| Crystal | Symmetry | Case | expt. | Method | Remark | Result |
|---|---|---|---|---|---|---|
| NaLiTiMoO6 | R3 | - | - | DFT (PBEsol) | - | ΔE_f -2.42 eV atom⁻¹ |
| trigonal MoZrN2 | No. 164 | - | - | DFT-LDA | - | ΔE_f -1.30 eV atom⁻¹ |
| trigonal AlBaSiH | No. 156 | (0001)-plane biaxial strain: -0.8% | - | DFT (PBE) | - | atomic volume 21.1 A^3/atom |
| rhombohedral AlGa2ScO6 | No. 146 | - | - | DFT (PBE) | - | electron effective mass m* 0.35 m_e |
| orthorhombic HfSi2O6 | No. 21 | - | - | DFT (PBEsol) | - | atomic volume 17.0 A^3/atom |
| zincblende ZnS | No. 216 | +0.5% uniaxial strain parallel to [110] | unstrained ZnS (zinc blende, F-43m): band gap = 3.68 eV (direct, bulk) | GW (G0W0 from PBE) | - | computed lowest direct band-gap energy E_dir 3.104 eV |
| MgCr2O4 | Cmc21 | -1% uniaxial strain along [001] | - | DFT (PBE) | - | electron effective mass m* 2.02 m_e |
| monoclinic Sn4GeS3Te2 | No. 8 | - | - | HSE06 hybrid DFT | doubtful: the step to a band edge, which was taken from another method's bands, may not hold here | computed E_g 0.00 eV |
| WSe2 | - | two-dimensional crystal | - | DFT (PBEsol) | - | average in-plane Young's modulus of the sheet 125.7 N/m |
| orthorhombic Pt2VSi3 | No. 26 | - | - | DFT (PBEsol) | - | atomic volume 14.1 A^3/atom |
| tetragonal BaFCl | No. 129 | - | - | r2SCAN meta-GGA | - | electron effective mass m* 0.54 m_e |
| cubic V2Pb2O7 | No. 227 | - | - | PET-MAD-S 1.6 (machine-learned potential) | - | B_0 147 GPa |
| orthorhombic InSc2YN4 | No. 67 | - | - | DFT (PBEsol) | - | ΔE relative to the I4/mmm configuration -24.50 meV/atom; hole effective mass (harmonic mean over directions) 0.354 m_e |
| triclinic Re2O4Cl5 | No. 1 | (001)-plane biaxial strain: -0.75% | - | DFT (PBEsol) | - | computed E_g 0.58 eV |
| GaAlP2 | R3m | -3% biaxial strain in the (0001) plane | - | DFT-LDA | - | strain energy per atom 22.81 meV/atom; mean biaxial stress (tension positive) -6.236 GPa |
| trigonal VSiCSn | No. 156 | - | - | rev-vdW-DF2 | - | atomic volume 16.0 A^3/atom |
| cubic Ni | No. 229 | - | - | MEAM (force field) | - | total energy with respect to the face-centered cubic phase 88.49 meV/atom |
| monoclinic Ga5InN6 | No. 8 | uniaxial strain ∥ [100]: +3%, transverse dimensions constant | - | MACE-MPA-0 (machine-learned potential) | - | strain energy per atom 9.428 meV/atom; applied uniaxial stress (σ > 0 for tension) 7.983 GPa |
| tetragonal TaRuBa2O6 | No. 123 | (001)-plane biaxial strain: +3% | - | SCAN | - | computed E_g 0.00 eV |
| trigonal Cd2PbSSe2 | No. 164 | (0001)-plane biaxial strain: +2.4% | - | DFT (PBE) | - | atomic volume 25.2 A^3/atom |
| Al8P3As5 | Pm | -2.4% uniaxial strain along [001] | - | DFT (PBEsol) | doubtful | static relative permittivity 11.1 |
| tetragonal ZrOS | No. 115 | - | - | GW (G0W0 from PBE) | - | computed E_g 2.17 eV |
| cubic Cu2O | No. 224 | - | band gap = 2.1 eV (cuprite) | PW91 | - | computed lowest direct band-gap energy E_dir 0.490 eV |
| hexagonal SnCs2PCl | No. 187 | - | - | DFT (PBEsol) | - | density of electronic states g(E) within roughly 0.2 eV on either side of the Fermi level 0.485 states/eV per atom |
| monoclinic Cu7InO4 | No. 12 | -0.5% uniaxial strain parallel to [001] | - | MACE-MPA-0+D3(BJ) (machine-learned potential) | - | atomic volume 13.7 A^3/atom |
| monoclinic In3Sc2YN6 | No. 12 | -0.8% uniaxial strain parallel to [010] | - | DFT (PBEsol) | - | strain energy per atom 0.722 meV/atom; applied uniaxial stress (σ > 0 for tension) -2.189 GPa |
| hexagonal Re | No. 194 | uniaxial strain ∥ [0001]: +3%, transverse dimensions constant | - | EAM (force field) | - | lowest optical-branch frequency at the BZ center (negative for an imaginary mode) 85.25 cm-1 |
| orthorhombic SiZr3O8 | No. 25 | - | - | WC | doubtful: it includes the strain energy of another functional's geometry | ΔE_f -3.16 eV atom⁻¹ |
| Li3Zr2Ir3B | R3m | -2.25% uniaxial strain along [0001] | - | revPBE | - | density of electronic states g(E) within roughly 0.2 eV on either side of the Fermi level 0.573 states/eV per atom |
| tetragonal Cd3SnSe2Te2 | No. 99 | -1.6% uniaxial strain parallel to [110] | - | rev-vdW-DF2 | - | lattice parameter a 4.200 Å; lattice constant c 11.98 Å; calculated density 6.832 g cm⁻³; nearest-neighbor distance averaged over all atoms 2.887 Å; distance from selenium to the closest atom in its first coordination shell 2.830 Å; longest Se–X distance (X = first-shell neighbor) 2.999 Å |
| trigonal NiCoSi | No. 156 | - | - | SevenNet-0 (machine-learned potential) | - | atomic volume 10.8 A^3/atom |
| TaWSn2S8 | Pmm2 | - | - | PBE+D3(BJ) | - | ΔE_f -0.51 eV atom⁻¹ |